Computed values

| formula | symmetry | system | theory | result |
|---|---|---|---|---|
| Ti2Ru3Ir3Al4 | Imm2 | Fe substituting for Ir (next to 6 Al, 4 Ir, 2 Ru and 2 Ti), 1 in 6 | MACE-MPA-0 (machine-learned potential) | substitution energy 1.18 eV |
| Cu$_4$Y$_3$Zn$_2$ | No. 12 | (010) facet, 8.5 Å thin film | LDA | DOS within ~0.2 eV of E$_F$ 0.698 states/eV per atom |
| CuGa$_2$Sc | No. 63 | (001) facet, 9.5 Å thin film | r²SCAN | mean nearest-neighbor separation 2.560 Å; film thickness measured between the outermost atomic centers 8.719 Å; shortest interatomic distance 2.455 Å |
| CoMnRuSn | No. 216 | neutral Co on the Ru site (CoRu), 32-atom supercell, referenced to the pure elements | r²SCAN | energy of formation -0.08 eV |
| hexagonal chromium disilicide | - | Nb replacing Si (NbSi), sublattice concentration 1/18 | HSE06 | substitution energy 2.60 eV |
| SiTe (silicon monotelluride) | No. 36 | 2D slab, 1L nanosheet | HSE06+D3 | theoretical direct gap E$_g$,dir 1.170 eV |
| ferroelectric lithium metaniobate | - | Te replacing Li (TeLi), sublattice concentration 1/8 | PBEsol | substitution energy 7.52 eV |
| Au$_2$MgMn | No. 225 | - | PBEsol | incompressibility 115 GPa |
| C$_3$Ti$_2$Zr$_2$ | No. 12 | (010) facet, 8.1 Å thin film | vdW-DF3-opt1 | E$_{vac}$ − E$_F$ 3.43 eV |
| IrMoTaTi | - | (110) slab, ≈9 Å thick, Ir → Rh substitution at the outermost Ir sites | PBEsol | E$_{vac}$ − E$_F$ 4.64 eV |
| S$_3$SeVW | No. 156 | Sb replacing S (Sb$_{S}$) (site 1 of 6), sublattice concentration 1/18 | r²SCAN+D3(BJ) | DOS within ~0.4 eV of E$_F$ 0.297 states/eV per atom; spin polarization P close to the Fermi level -35.80 %; net spin magnetic moment per cell 6.562 μB; largest single-site spin moment (m$_{max}$) 0.988 μB |
| CaO$_6$Ru$_2$Sr | No. 38 | P replacing O (PO) (site 2 of 4), sublattice concentration 1/18 | SevenNet-l3i5 (machine-learned potential) | substitution energy 4.25 eV |